According to r2SCAN+rVV10, the CF$_{3}$/m-HfO$_{2}$($\bar{1}$11) adsorption system, fluorinated surface with 18.3 fluorine atoms/nm² (molecular adsorbate, areal density 0.76 nm⁻²) (remark: the surface is metastable, as it has a lower form) has a minimum nonbonded F(ads)···Hf(surf) distance of 3.03 Å and a largest adsorption-induced change in C-F bond length of 0.020 Å.